Simulation summary

[r2SCAN+U+rVV10] PuMn₂RbCl₈ (R32, rhombohedral): hole mass (in the ab plane) = 45 m_e
[r2SCAN+rVV10] C₁₉H₁₇NO₂ (P-1, triclinic): electrons per atom (filled shells, N 2p) = 3.5, band centre from the valence band top (filled shells, N 2p) = -6.51 eV
[r²SCAN] Y8Se3S4 (C2/m): states at the Fermi level = 0.41 per eV per atom
[HSE06] Tl₂Ge₃Br₈ (C2/m, monoclinic): theoretical least direct gap = 2.99 eV, theoretical band gap with spin-orbit coupling = 2.80 eV, theoretical least direct gap with spin-orbit coupling = 2.92 eV